Simulation summary

Task: estimate the transition-state theory on rev-vdW-DF2//r2SCAN+rVV10 result for the reaction Mo(NMe2)4 → Mo(NMe2)3* + NMe2* (Mo(NMe2)4 = tetrakis(dimethylamido)molybdenum) at a full inhibitor layer of aniline (bound by aniline → C6H6N* + ½ H2; 2.6 per nm²), less one molecule per cell, on Mo(110) (clean surface) (1.54 nm² cell, gas at 10 Pa) (remark: not checked against measurements; an unconfirmed saddle; its electronic state is in doubt; with estimated vibrations).
Answer: log10 of the rate constant of the reaction from the adsorbed state in s⁻¹ (250 °C) -2.0

Task: estimate the transition-state theory on HSE06-D3(BJ)//r2SCAN+rVV10 result for the reaction O-[C3H9Si]* + HfCp2Me2 → O-Hf(C5H5)2Me* + [C3H9Si]Me (HfCp2Me2 = bis(cyclopentadienyl)dimethylhafnium) at a full inhibitor layer of (dimethylamino)trimethylsilane (bound by SiMe3(NMe2) + H* → SiC3H9* + C2H7N; 2.5 per nm²) on amorphous HfO2 with 6.7 OH per nm² (1.19 nm² cell, gas at 10 Pa) (remark: not checked against measurements; from a constrained structure, not a true saddle; one patch of a glass that a learned potential made; with estimated vibrations).
Answer: log10 of the rate constant of the reaction from the adsorbed state in s⁻¹ (250 °C) -25.8

Q: What does transition-state theory on HSE06-D3(BJ)//r2SCAN+rVV10 give for the reaction O-[C6H15Si]* + HfCp(NMe2)3 → O-Hf(C5H5)(NMe2)2* + [C6H15Si]NMe2 (HfCp(NMe2)3 = (cyclopentadienyl)tris(dimethylamido)hafnium) at a full inhibitor layer of butyl(dimethylamino)dimethylsilane (bound by SiMe2(nBu)(NMe2) + H* → SiC6H15* + C2H7N; 2.1 per nm²) on amorphous SiO₂ with 4.1×10¹⁴ OH/cm² (1.45 nm² cell, gas at 10 Pa) (remark: not checked against measurements; a higher saddle may lie on the way; from a constrained structure, not a true saddle; one patch of a glass that a learned potential made; the slab has a lower form; with estimated vibrations)?
A: The log10 of the rate constant of the reaction from the adsorbed state in s⁻¹ (250 °C) is -19.7.

Q: What does transition-state theory on rev-vdW-DF2//r2SCAN+rVV10 give for the reaction MoCl5 → MoCl4* + Cl* at a full inhibitor layer of ethanethiol (bound by EtSH + OH* → C2H5S* + H2O; 4.5 per nm²) on amorphous Al2O3 with 7.2 OH per nm² (1.11 nm² cell, gas at 10 Pa) (remark: not checked against measurements; from a constrained structure, not a true saddle; one patch of a glass that a learned potential made; the slab has a lower form; with estimated vibrations)?
A: The log10 of the rate constant of the reaction from the adsorbed state in s⁻¹ (400 °C) is -3.8.

Task: estimate the transition-state theory on optB88-vdW//r2SCAN+rVV10 result for the reaction [C2F3O2]* + MoCl5 → Cl* + [C2F3O2]MoCl4* at a full inhibitor layer of CF3COOH (bound by CF3COOH → C2O2F3* + ½ H2; 5.6 per nm²) on bare TiN(100) (1.78 nm² cell, gas at 10 Pa) (remark: not checked against measurements; from a constrained structure, not a true saddle; with estimated vibrations).
Answer: log10 of the rate constant of the reaction from the adsorbed state in s⁻¹ (400 °C) -19.4

Q: What does transition-state theory on optB88-vdW//r2SCAN+rVV10 give for the reaction [C2H2N3]H* + Hf(NMe2)4 → [C2H2N3]Hf(NMe2)3* + HNMe2 (Hf(NMe2)4 = tetrakis(dimethylamido)hafnium) at a full inhibitor layer of 1,2,4-triazole (bound by triazole → C2H3N3*; 3.8 per nm²) on Ru(0001) (clean surface) (1.57 nm² cell, gas at 10 Pa) (remark: not checked against measurements; with estimated vibrations)?
A: The log10 of the rate constant of the reaction from the adsorbed state in s⁻¹ (250 °C) is -0.2.

Q: What does transition-state theory on optB88-vdW//r2SCAN+rVV10 give for the reaction Mo(NtBu)2(NMe2)2 → Mo(NtBu)2(NMe2)* + NMe2* (Mo(NtBu)2(NMe2)2 = bis(tert-butylimido)bis(dimethylamido)molybdenum) on Pt(111) (clean surface) (1.07 nm² cell, gas at 10 Pa) (remark: r2SCAN+rVV10 missed its lab check on sticking probabilities; its electronic state is in doubt; the saddle may be that of another motion)?
A: The log10 of the rate constant of the reaction from the adsorbed state in s⁻¹ (250 °C) is 9.9.

Q: What does transition-state theory on optB88-vdW//r2SCAN+rVV10 give for the reaction O-H* + Mo(NtBu)2(NMe2)2 → O-Mo(NtBu)(NHtBu)(NMe2)2* (Mo(NtBu)2(NMe2)2 = bis(tert-butylimido)bis(dimethylamido)molybdenum) on amorphous Ta2O5 with 4.7 OH per nm² (1.27 nm² cell, gas at 10 Pa) (remark: r2SCAN+rVV10 missed its lab check on sticking probabilities; a lower, reacted state exists; crowded by its periodic images; one patch of a glass that a learned potential made; the slab has a lower form; with estimated vibrations)?
A: The log10 of the rate constant of the reaction from the adsorbed state in s⁻¹ (250 °C) is 6.7.

Task: estimate the transition-state theory on HSE06-D3(BJ)//r2SCAN+rVV10 result for the reaction Ru(cymene)(chd) → Ru(cymene)* + chd (Ru(cymene)(chd) = (1,3-cyclohexadiene)(p-cymene)ruthenium) on amorphous TiO₂ with 4.1×10¹⁴ OH/cm² (1.46 nm² cell, gas at 10 Pa) (remark: r2SCAN+rVV10 missed its lab check on sticking probabilities; a higher saddle may lie on the way; a lower path may exist; a spin crossing wasn't calculated; one patch of a glass that a learned potential made; the saddle covers only part of the step; with estimated vibrations).
Answer: log10 of the rate constant of the reaction from the adsorbed state in s⁻¹ (250 °C) -1.7

Q: What does transition-state theory on ωB97M-V//r2SCAN+rVV10 give for the reaction [C4H8O]* + Mo(PhEt)2 → [C4H8O]Mo(PhEt)* + PhEt (Mo(PhEt)2 = bis(ethylbenzene)molybdenum) at a full inhibitor layer of butanal (bound by butanal → C4H8O*; 0.9 per nm²) on a-Si₃N₄ with 4.3 NH₂/nm² and 4.3 NH/nm² (1.16 nm² cell, gas at 10 Pa) (remark: not checked against measurements; crowded by its periodic images; from a constrained structure, not a true saddle; its edge-sharing tetrahedra may be unusually reactive; one patch of a glass that a learned potential made; the slab has a lower form; with estimated vibrations)?
A: The log10 of the rate constant of the reaction from the adsorbed state in s⁻¹ (250 °C) is -12.2.

Q: What does transition-state theory on rev-vdW-DF2//r2SCAN+rVV10 give for the reaction Ge-H* + PH3 → Ge-PH2* + H2 on Ge(100) (2×1) reconstructed surface with every dimer atom capped by one H (1.28 nm² cell, gas at 10 Pa) (remark: this method missed its lab check on sticking probabilities; with estimated vibrations)?
A: The log10 of the rate constant of the reaction from the adsorbed state in s⁻¹ (250 °C) is -5.9.

Q: What does transition-state theory on rev-vdW-DF2//r2SCAN+rVV10 give for the reaction AlMe2(OiPr) → AlMe(OiPr)* + Me* (AlMe2(OiPr) = isopropoxodimethylaluminium) on W(110) (clean surface) (1.13 nm² cell, gas at 10 Pa) (remark: this method missed its lab check on sticking probabilities; an unconfirmed saddle; with estimated vibrations)?
A: The log10 of the rate constant of the reaction from the adsorbed state in s⁻¹ (250 °C) is 12.9.

Task: estimate the transition-state theory on HSE06-D3(BJ)//r2SCAN+rVV10 result for the reaction Ru(CO)3(tmm·H)* + H2 → RuH(CO)3* + tmm·H2 on hydroxylated monoclinic ZrO2(-111), with 4.5 bridging OH per nm², carrying the product of O-H* + Ru(tmm)(CO)3 → O-Ru(CO)3(tmm·H)* (1.33 nm² cell, gas at 10 Pa) (remark: not checked against measurements; with estimated vibrations).
Answer: log10 of the rate constant of the reaction from the adsorbed state in s⁻¹ (250 °C) 0.5

Task: estimate the transition-state theory on optB88-vdW//r2SCAN+rVV10 result for the reaction MoCl5 → MoCl4* + Cl* at a full inhibitor layer of butylphosphonic acid (bound by BuPO3H2 + OH* → PC4H10O3* + H2O; 1.4 per nm²) on a-WO₃ surface (4.1 OH nm⁻²) representing the native oxide of tungsten (1.46 nm² cell, gas at 10 Pa) (remark: not checked against measurements; from a constrained structure, not a true saddle; one patch of a glass that a learned potential made; with estimated vibrations).
Answer: log10 of the rate constant of the reaction from the adsorbed state in s⁻¹ (400 °C) 10.4